First-principles data

1. tetragonal Ru$_{2}$LaSi$_{2}$ (#139), at the r2SCAN equilibrium geometry: HSE06 + Boltzmann transport with a constant relaxation time (remark: the same calculation in r2SCAN missed its lab check on Hall coefficients for a constant mean free path; so anisotropic that a polycrystal's value can lie far from the mean) initial slope dρ_H/dB of the ordinary Hall resistivity for B ∥ a at 295 K (negative if electron-like) 4.00 ×10⁻¹⁰ m³/C, ordinary part of the weak-field Hall coefficient at 295 K for H//c (R$_{H}$ < 0 if electron-like) 3.80 ×10⁻¹⁰ m³/C, orientation-averaged normal Hall coefficient at 295 K (low field, negative for n-type conduction) 3.94 ×10⁻¹⁰ m³/C
2. orthorhombic tungsten diphosphide, structure optimized with r2SCAN, axes chosen so that b > c > a: PBEsol + Boltzmann transport with a constant relaxation time (remark: the same calculation in r2SCAN missed its lab check on Hall coefficients for a constant mean free path; a component's sign depends on the scattering that is assumed; so anisotropic that a polycrystal's value can lie far from the mean) initial slope dρ_H/dB of the ordinary Hall resistivity for B ∥ a at 295 K (negative if electron-like) -16.5 ×10⁻¹⁰ m³/C, ordinary low-field Hall coefficient R$_{H}$ for B ∥ b at 295 K (negative for electrons) -8.39 ×10⁻¹⁰ m³/C, ordinary part of the weak-field Hall coefficient at 295 K for H//c (R$_{H}$ < 0 if electron-like) -25.4 ×10⁻¹⁰ m³/C, orientation-averaged normal Hall coefficient at 295 K (low field, negative for n-type conduction) -16.7 ×10⁻¹⁰ m³/C
3. cubic YB$_{6}$ (yttrium hexaboride) (#221), at the r2SCAN equilibrium geometry: HSE06 + Boltzmann transport with a constant mean free path (remark: the same calculation in r2SCAN missed its lab check) ordinary Hall coefficient R$_{0}$ in the weak-field limit at 295 K (negative for electron-like carriers) -1.60 ×10⁻¹⁰ m³/C
4. orthorhombic GaK (#62), relaxed using the r2SCAN functional, b the shortest axis and a the longest: HSE06 + Boltzmann transport with a constant mean free path (remark: the same calculation in r2SCAN missed its lab check; this method found a gap on its coarse mesh, which may be false; the mean Hall coefficient's sign depends on the scattering that is assumed; may not be converged; so anisotropic that a polycrystal's value can lie far from the mean; numerically unsure, as it hardly conducts in one direction) initial slope dρ_H/dB of the ordinary Hall resistivity for B ∥ a at 295 K (negative if electron-like) -7.89 ×10⁻¹⁰ m³/C, ordinary low-field Hall coefficient R$_{H}$ for B ∥ b at 295 K (negative for electrons) -65.4 ×10⁻¹⁰ m³/C, ordinary part of the weak-field Hall coefficient at 295 K for H//c (R$_{H}$ < 0 if electron-like) 22.9 ×10⁻¹⁰ m³/C, orientation-averaged normal Hall coefficient at 295 K (low field, negative for n-type conduction) -16.8 ×10⁻¹⁰ m³/C
5. cubic Al$_{2}$Ba (#227), at the r2SCAN equilibrium geometry: HSE06 + Boltzmann transport with a constant mean free path (remark: the same calculation in r2SCAN missed its lab check; the mean Hall coefficient's sign depends on the scattering that is assumed) ordinary Hall coefficient R$_{0}$ in the weak-field limit at 295 K (negative for electron-like carriers) 4.22 ×10⁻¹⁰ m³/C
6. sudburyite (palladium antimonide) (#194): PBEsol + Boltzmann transport with electron-phonon scattering (remark: the same calculation in r2SCAN missed its lab check on Hall coefficients for a constant mean free path) initial slope dρ_H/dB of the ordinary Hall resistivity for B ∥ a at 295 K (negative if electron-like) -0.892 ×10⁻¹⁰ m³/C, ordinary part of the weak-field Hall coefficient at 295 K for H//c (R$_{H}$ < 0 if electron-like) -1.69 ×10⁻¹⁰ m³/C, orientation-averaged normal Hall coefficient at 295 K (low field, negative for n-type conduction) -1.16 ×10⁻¹⁰ m³/C, μ$_{Hall}$ (295 K, e-ph scattering only, from direction-averaged quantities) 8.1 cm²/(V s)
7. hexagonal RuZr$_{5}$Sb$_{3}$ (#193), at the r2SCAN equilibrium geometry: r2SCAN + spin-orbit coupling + Boltzmann transport with a constant relaxation time (remark: the same calculation in r2SCAN missed its lab check on Hall coefficients for a constant mean free path; the mean Hall coefficient's sign depends on the scattering that is assumed) initial slope dρ_H/dB of the ordinary Hall resistivity for B ∥ a at 295 K (negative if electron-like) 5.20 ×10⁻¹⁰ m³/C, ordinary part of the weak-field Hall coefficient at 295 K for H//c (R$_{H}$ < 0 if electron-like) -14.7 ×10⁻¹⁰ m³/C, orientation-averaged normal Hall coefficient at 295 K (low field, negative for n-type conduction) -1.45 ×10⁻¹⁰ m³/C
8. hexagonal PbCuY (#186), at the r2SCAN equilibrium geometry: LAK + Boltzmann transport with a constant relaxation time (remark: the same calculation in r2SCAN missed its lab check on Hall coefficients for a constant mean free path; the mean Hall coefficient's sign depends on the scattering that is assumed; so anisotropic that a polycrystal's value can lie far from the mean) initial slope dρ_H/dB of the ordinary Hall resistivity for B ∥ a at 295 K (negative if electron-like) 48.6 ×10⁻¹⁰ m³/C, ordinary part of the weak-field Hall coefficient at 295 K for H//c (R$_{H}$ < 0 if electron-like) 79.0 ×10⁻¹⁰ m³/C, orientation-averaged normal Hall coefficient at 295 K (low field, negative for n-type conduction) 58.7 ×10⁻¹⁰ m³/C
9. Heusler Rh2CuSn (Fm-3m), r2SCAN structure: r2SCAN + spin-orbit coupling + Boltzmann transport with a constant relaxation time (remark: the same calculation in r2SCAN missed its lab check on Hall coefficients for a constant mean free path) ordinary Hall coefficient R$_{0}$ in the weak-field limit at 295 K (negative for electron-like carriers) 3.15 ×10⁻¹⁰ m³/C
10. Ir3Ge7-type molybdenum antimonide, at the r2SCAN equilibrium geometry: r2SCAN + Boltzmann transport with a constant mean free path (remark: this method missed its lab check; the bands' parts of the mean Hall coefficient nearly cancel, so unequal scattering could change even its sign) ordinary Hall coefficient R$_{0}$ in the weak-field limit at 295 K (negative for electron-like carriers) 1.18 ×10⁻¹⁰ m³/C
11. hexagonal Sn$_{3}$Pt$_{2}$ (#194), at the r2SCAN equilibrium geometry: HSE06 + Boltzmann transport with a constant relaxation time (remark: the same calculation in r2SCAN missed its lab check on Hall coefficients for a constant mean free path; so anisotropic that a polycrystal's value can lie far from the mean) initial slope dρ_H/dB of the ordinary Hall resistivity for B ∥ a at 295 K (negative if electron-like) 1.95 ×10⁻¹⁰ m³/C, ordinary part of the weak-field Hall coefficient at 295 K for H//c (R$_{H}$ < 0 if electron-like) 1.65 ×10⁻¹⁰ m³/C, orientation-averaged normal Hall coefficient at 295 K (low field, negative for n-type conduction) 1.85 ×10⁻¹⁰ m³/C
12. cubic Ga$_{12}$PdY$_{4}$ (#229), at the r2SCAN equilibrium geometry: LAK + Boltzmann transport with a constant relaxation time (remark: the same calculation in r2SCAN missed its lab check on Hall coefficients for a constant mean free path) ordinary Hall coefficient R$_{0}$ in the weak-field limit at 295 K (negative for electron-like carriers) 3.35 ×10⁻¹⁰ m³/C
13. monoclinic Cu$_{8}$Rb$_{3}$Se$_{6}$ (#12), relaxed using the r2SCAN functional, b the shortest axis and a the longest: HSE06 + Boltzmann transport with a constant mean free path (remark: the same calculation in r2SCAN missed its lab check; so anisotropic that a polycrystal's value can lie far from the mean; numerically unsure, as it hardly conducts in one direction) orientation-averaged normal Hall coefficient at 295 K (low field, negative for n-type conduction) 6.65 ×10⁻¹⁰ m³/C
14. hexagonal Zn$_{2}$Sc (#194), at the r2SCAN equilibrium geometry: r2SCAN + Boltzmann transport with a constant relaxation time (remark: this method missed its lab check on Hall coefficients for a constant mean free path) initial slope dρ_H/dB of the ordinary Hall resistivity for B ∥ a at 295 K (negative if electron-like) -0.881 ×10⁻¹⁰ m³/C, ordinary part of the weak-field Hall coefficient at 295 K for H//c (R$_{H}$ < 0 if electron-like) -1.09 ×10⁻¹⁰ m³/C, orientation-averaged normal Hall coefficient at 295 K (low field, negative for n-type conduction) -0.951 ×10⁻¹⁰ m³/C
15. hexagonal Lu$_{8}$Te (#189), at the r2SCAN equilibrium geometry: LAK + Boltzmann transport with a constant mean free path (remark: the same calculation in r2SCAN missed its lab check; a component's sign depends on the scattering that is assumed; so anisotropic that a polycrystal's value can lie far from the mean) initial slope dρ_H/dB of the ordinary Hall resistivity for B ∥ a at 295 K (negative if electron-like) -4.29 ×10⁻¹⁰ m³/C, ordinary part of the weak-field Hall coefficient at 295 K for H//c (R$_{H}$ < 0 if electron-like) 3.36 ×10⁻¹⁰ m³/C, orientation-averaged normal Hall coefficient at 295 K (low field, negative for n-type conduction) -1.74 ×10⁻¹⁰ m³/C
16. tetragonal TlPd$_{5}$P (#123), at the r2SCAN equilibrium geometry: LAK + Boltzmann transport with a constant relaxation time (remark: the same calculation in r2SCAN missed its lab check on Hall coefficients for a constant mean free path; the mean Hall coefficient's sign depends on the scattering that is assumed) initial slope dρ_H/dB of the ordinary Hall resistivity for B ∥ a at 295 K (negative if electron-like) 0.896 ×10⁻¹⁰ m³/C, ordinary part of the weak-field Hall coefficient at 295 K for H//c (R$_{H}$ < 0 if electron-like) 4.05 ×10⁻¹⁰ m³/C, orientation-averaged normal Hall coefficient at 295 K (low field, negative for n-type conduction) 1.95 ×10⁻¹⁰ m³/C